Calculated properties

alpha-quartz SiO2, Mg_{Si}-V_{O}, charge -1, spin 1/2, about C1 symmetry, nucleus: O with 2 Si at 1.62 Å, 1.62 Å from the atom with the most spin by r2SCAN on HSE06 geometries => quadrupole coupling eQVzz/h of ¹⁷O -5.39 MHz, net spin on the atom (in its Voronoi cell) 0.049 electrons
monoclinic HfO2, F_{O}-F_{O}, charge -1, spin 1/2, on the O site with 3 Hf at a mean 2.08 Å and the O site with 3 Hf at a mean 2.08 Å, about C1 symmetry, nucleus: O with 4 Hf at 2.13 to 2.19 Å, 2.18 Å from the atom with the most spin by r2SCAN on HSE06 geometries (remark: the sign means little, as η is near 1) => quadrupole coupling eQVzz/h of ¹⁷O -1.10 MHz
α-Al2O3 [R-3c], Mg on Al's site next to interstitial H, charge +2, spin 1, about C1 symmetry, nucleus: O with 3 Al at 1.88 to 2.00 Å, 2.72 Å from the atom with the most spin by r2SCAN on HSE06 geometries => quadrupole coupling eQVzz/h of ¹⁷O -10.7 MHz, net spin on the atom (in its Voronoi cell) 0.691 electrons